{"compound": "Si dangling bond (three C back bonds) near the interface of SiO₂ with the polar faces of 4H-SiC", "system": "0.8 Å into the 4H-SiC from interface 1, the Si face, (0001), of 4H-SiC against SiO2, total charge 0, reaction: Si• + H2O → Si-OH + H", "method": "r2SCAN+rVV10", "remark": "one path at one site in one model; the released atom ends up bonded, not free; not checked against measurements", "ΔEIS vs. DB⁰ + H₂O(g) [eV]": -0.68, "ΔETS vs. DB⁰ + H₂O(g) [eV]": 0.49, "final-state energy, EFS, with the bare neutral dangling bond and H₂O in the gas phase as the energy zero [eV]": -2.15}
{"compound": "Si dangling bond with two Ge back bonds and one O back bond near the interface between a HfO₂/SiO₂ stack and Si₀.₇₅Ge₀.₂₅(001) strained to the Si lattice constant", "system": "0.4 Å into the Si0.75Ge0.25 from interface 4, the lower (001) face of Si0.75Ge0.25 against SiO2, total charge 0, reaction: Si• + H2O → Si-OH + H", "method": "r2SCAN+rVV10", "remark": "one path at one site in one model; the released atom ends up bonded, not free; not checked against measurements", "ΔEIS vs. DB⁰ + H₂O(g) [eV]": -1.59, "ΔETS vs. DB⁰ + H₂O(g) [eV]": 0.19}